Computed values

## gaseous InMe2(nBu), name: butyldimethylindium
ωB97M-V without VV10//ωB97X-D3(BJ) results
dipole moment: 0.29 D